Q: What does PBEsol ΔSCF on HSE06 geometries give for a Ga atom (bonded to 2 O at 1.90 to 2.04 Å and 2 N at 1.92 to 1.93 Å; bonded to the added O; 0.8 Å into the GaN from the interface at the Ga face (0001) of GaN) at an N vacancy with added O (charge +1; 1.5 Å into the GaN from the interface at the Ga face (0001) of GaN) in a stack of Al2O3 on GaN(0001) (remark: atoms' shifts narrowly missed their lab check; one small model of the interface; the glass has partly ordered)?
A: The ΔBE (Ga 2p, same atom, with defect minus without) is 0.83 eV, the contribution of initial-state effects to the gallium 2p XPS shift compared with the same atom without the defect is 0.74 eV and the final-state contribution to the Ga 2p core-level shift relative to the same atom without the defect is 0.09 eV.

Q: What does HSE06 ΔSCF on r²SCAN+rVV10 geometries give for a surface As atom (bonded to 2 Ga and In, and to Si of the adsorbate; 0.5 Å below the adsorbate-free surface's top heavy atom) beside reacted SiCl4 (split into Cl3Si (on As) and Cl (on Ga)) on In₀.₅Ga₀.₅As(110) (clean surface) (coverage 0.69 per nm²) (remark: its lab check passed, but had no case like this; the alloy is an ordered stand-in; its calibration, in a metal, may not carry over; other products may be lower)?
A: The As 3d5/2 binding energy (referenced to the vacuum level of the adsorbate-free surface, calibrated to one measured line) is 46.20 eV.

Q: What does DD-PBE0 on HSE06 geometries give for Li on Al's site next to Ti on Al's site in wurtzite AlN in P63mc (charge 0, spin 1/2, about Cs symmetry, nucleus: Li with 4 N at 1.94 to 2.34 Å, part of the defect, 2.34 Å from the atom with the most spin)?
A: The isotropic hyperfine constant a(⁷Li) is -7.36 MHz, the ⁷Li dipolar hyperfine coupling T (A∥ = a_iso + 2T) is 2.78 MHz, the ⁷Li quadrupole coupling constant (QCC) is -0.37 MHz and the net unpaired spin inside the atomic Voronoi polyhedron is 0.024 electrons.

Q: What does DFT-r2SCAN give for an extra Sn atom in amorphous TiB2 (relaxed from the largest voids, mean over sites) (remark: this method missed its lab check; a learned potential made the glass; an estimate, as the glass settled further at some sites; the glass settled further at some sites; single hops understate the barrier to diffusion)?
A: The saddle-point energy of the lowest-barrier hop relative to bulk Sn is 4.66 eV.

Q: What does HSE06-D3(BJ)//r²SCAN+rVV10 give for the reaction O-H* + O-Ta(NMe2)4* → (O)2Ta(NMe2)3* + HNMe2 (later ligand exchange; following O-H* + Ta(NMe2)5 → O-Ta(NMe2)4* + HNMe2; the grafted Ta is bonded to two O and one OH of the surface) on hydroxylated monoclinic HfO₂ (001) with a bridging OH density of 7.6 nm⁻² (1.06 nm² cell) (remark: not checked against measurements)?
A: The ΔEr (to separated products, best site found) is -0.76 eV and the reaction energy to the adsorbed products, before desorption is -1.02 eV.

Task: estimate the DD-PBE0 on r²SCAN geometries result for an interstitial Fe in organosilicate glass (SiCOH) with a methyl-to-Si ratio of 1 (mean over cells' lowest sites) (remark: not checked against measurements; the glass is a bond-switching model).
Answer: trap level Et − Ev (+/2+) 4.65 eV, trap level Et − Ev (0/+) 5.12 eV and trap level Et − Ev (-/0) 7.91 eV

Task: estimate the DFT-r2SCAN result for a Re_Ga center in monoclinic Ga₂O₃ (charge +4, on the Ga site with 4 O at 1.84 to 1.87 Å, atom: O with 1 Re at 1.75 Å, 1.7 Å from the defect).
Answer: ground-state partial charge on oxygen from Bader analysis -0.90 e and Δq_Bader(O) relative to the pristine bulk 0.40 e

Q: What does LDA on r²SCAN+rVV10 geometries give for a shorted capacitor of polar (Pca21) Hf0.5Zr0.5O2 (001) between O-ended IrO2(100) electrodes (8 cation planes thick, ordered alloy, rutile IrO2 strained to fit the film, abrupt single-domain model, polarization counted from cubic fluorite, with 1/2 N added for each outermost cation at its top interface, polarized away from the top interface) (remark: the same calculation in HSE06 missed its lab check; an electrode reconstructed)?
A: The electron barrier height for polarization directed away from the interface is 2.47 eV, the electron SBH at the interface on the head side of the polarization vector is 1.19 eV, the hole barrier height for polarization directed away from the interface is 1.47 eV and the EF − EV at the interface that the polarisation points towards is 2.75 eV.

Task: estimate the RPBE on r²SCAN geometries result for dissolved Hf in ZrC in Fm-3m (rich limits set by the pure elements or spontaneous vacancies, ignoring other compounds) (remark: the same calculation in r2SCAN missed its lab check; this route is in doubt).
Answer: activation energy for Zr-vacancy-mediated diffusion at equilibrium under Zr-rich conditions, referenced to the most stable site 11.29 eV and Q (V_Zr mechanism, equilibrium, C-rich, from the most stable site) 10.41 eV

Q: What does LAK on r²SCAN geometries give for an O atom (bonded to 1 In and 2 Ga; to 2 In and 2 Ga without the defect; 1.68 Å from the defect) at an O vacancy (charge +2; the missing O was bonded to 1 In and 2 Ga; nearest metals Ga at 2.0 Å, In at 2.6 Å, Zn at 2.8 Å, Ga at 2.8 Å and Ga at 3.2 Å) in a-InGaZnO₄ at a low density of 5.24 g/cm³ (remark: such values missed their lab check; a learned potential made the glass; includes a lasting rearrangement of the glass)?
A: The NQCC C_Q for ¹⁷O is 4.99 MHz.

Task: estimate the BEEF-vdW on rev-vdW-DF2 geometries result for an ordered monolayer of the phosphonic acid C11H25O4P (R-PO(OH)2 → RPO3H* + ½ H2, R = 11-hydroxyundecyl) on clean Ni(111) single-crystal surface (3.85 molecules per nm², 1 per cell) (remark: not checked against measurements).
Answer: reaction energy per molecule relative to the uncoated surface and gas-phase molecules (negative = favorable) -1.42 eV and bare-substrate work function 5.28 eV

Task: estimate the r²SCAN+rVV10 result for a rutile cell of 16 TiO₂ formula units in which 2 Y and 1 Mo occupy Ti sites (lowest arrangement found, stress-free, space group P1) (remark: not checked against measurements; the rutile cell is partly reconstructed; the rutile cell can't hold a distortion that may lower it).
Answer: largest oxygen shift from the ideal position 0.41 Å

Task: estimate the harmonic transition-state theory on r²SCAN+rVV10//rev-vdW-DF2 result for the SiBr* + H* → HBr* + Si* step on the Si-terminated (110) facet of Mo₅Si₃ (remark: the same calculation in rev-vdW-DF2 missed its lab check on barriers).
Answer: log10 of the forward reaction rate per site in s⁻¹ at unit coverages and 200 °C -8.8, log10 of the forward reaction rate per site in s⁻¹ at unit coverages and 300 °C -4.9, log10 of the forward reaction rate per site in s⁻¹ at unit coverages and 400 °C -2.2 and log10 of the reverse rate coefficient in s⁻¹ per surface site at 300 °C, for unit coverages of the reacting species 10.4

Q: What does DFT-r2SCAN give for the Oᵢ–Y_La complex in A-type La₂O₃ (in its lowest form at each charge) (remark: not checked against measurements)?
A: The minimum eigenvalue of the elastic dipole tensor P(q = +2), electron chemical potential at the VBM (positive for a defect that expands the host) is 9.7 eV, the intermediate principal value of the force dipole tensor (elastic dipole, positive for dilation of the crystal) in the +2 charge state, EF at the valence band top is 11.9 eV and the largest principal value of the elastic dipole tensor in charge state +2 with the Fermi level at the VBM (positive for lattice expansion) is 12.5 eV.

Q: What does DFT-r2SCAN give for tetragonal (P42/nmc) Hf0.5Zr0.5O2 with Ga on 6.25% of the cation sites and P on 6.25% of the cation sites (stress-free, one quasi-random Hf14Zr14Ga2P2O64 cell) (remark: the same calculation in r2SCAN+rVV10 missed its lab check; the tetragonal cell is distorted, and is tetragonal only on average)?
A: The energy relative to the polar orthorhombic Pca2_1 phase is -86.6 meV per formula unit.

Task: estimate the rev-vdW-DF2//r²SCAN+rVV10 result for the etch reaction SnF4(s) + NH3(g) → SnF3(NH2)(g) + HF(g) of bulk SnF4 in I4/mmm (remark: only r2SCAN+rVV10 has a lab check's verdict).
Answer: net reaction energy per atom removed 1.74 eV

Q: What does RPBE on r²SCAN geometries give for interstitial Li in VN in P-6m2 (remark: not checked against measurements)?
A: The E_sol(Li) vs. bulk Li is 3.34 eV.

Task: estimate the r²SCAN on r²SCAN+rVV10 geometries result for a C atom (in CH3Al; bonded to 3 H and Al) of the adsorbed product of the step AlMe2* → AlMe* + Me* (earlier: AlMe3 monomer dissociates at its bond to Me) on uncovered (110) face of tungsten (coverage 0.88 per nm²) (remark: the product may have lower forms).
Answer: Bader effective charge of carbon in the ground state -0.77 e

Task: estimate the LAK with a full core hole on r²SCAN geometries result for an O atom (neighbours Ga at 1.80 Å (which has 4 O), In at 2.05 Å (6 O), In at 2.16 Å (6 O); 2.2 Å from the defect) at an O vacancy (charge +2; the missing O was bonded to 1 In and 2 Ga; nearest metals Ga at 2.3 Å, In at 2.5 Å, Ga at 2.6 Å, In at 3.1 Å and In at 3.6 Å) in amorphous In-Ga-Zn-O (In:Ga:Zn = 2:1:1) (remark: such values missed their lab check; a learned potential made the glass).
Answer: O K-edge XANES onset shift (same atom, with defect minus without) 0.01 eV and O K-edge XANES centroid shift (same atom, with defect minus without) 0.15 eV

Task: estimate the r²SCAN+rVV10 result for a surface O atom (bonded to 3 Zr, and to Zn of the adsorbate; 1.2 Å below the adsorbate-free surface's top heavy atom) beside intact adsorbed ZnEt2 on hydroxylated monoclinic ZrO2(-111), with 4.5 bridging OH per nm² (coverage 0.75 per nm²) (remark: a bond of the surface opens).
Answer: shortest O–Zr bond length 2.13 Å, length of the longest oxygen–zirconium bond 2.24 Å and oxygen–zinc bond distance to the adsorbate 2.07 Å

Q: What does HSE06 on r²SCAN geometries give for an O atom (bonded to 2 In and 2 Zn; 2.83 Å from the defect) at an O vacancy holding two H (charge 0; as two H on metals; the missing O was bonded to 4 In; nearest metals In at 2.1 Å, In at 2.3 Å, In at 2.4 Å, In at 2.8 Å and Zn at 3.7 Å) in amorphous In-Zn-O with In:Zn = 2:1 (remark: such values missed their lab check; a learned potential made the glass)?
A: The NQCC C_Q for ¹⁷O is 4.27 MHz.

Task: estimate the rev-vdW-DF2 result for Si-terminated HfSi(210) (lattice constants b < c < a) with adsorbed SiI (remark: some starts fell apart, so it may be short-lived).
Answer: Bader net charge Q_ads -0.47 e, ΔWF on adsorption, 1.07 nm² per adsorbate 0.17 eV and harmonic ν_max of the adsorbate 269 cm-1

Q: What does HSE06 on r²SCAN geometries give for an In atom (bonded to 6 O; 3.06 Å from the defect) at interstitial H (charge +1; as a hydroxyl; nearest metals Zn at 2.5 Å, In at 2.6 Å, In at 2.7 Å, In at 2.9 Å and In at 3.1 Å) in amorphous In-Zn-O with In:Zn = 5:1 (remark: such values missed their lab check, which had only other elements; a learned potential made the glass)?
A: The C_Q (e²qQ/h) of ¹¹⁵In is -150 MHz.

Q: What does r²SCAN with semicore states give for an O atom (bonded to 2 Ga at 1.78 Å) in amorphous In-Ga-O with In:Ga = 1:5 (defect-free, quenched sample 6) (remark: such values missed their lab check; a learned potential made the glass)?
A: The NQCC C_Q for ¹⁷O is -5.79 MHz.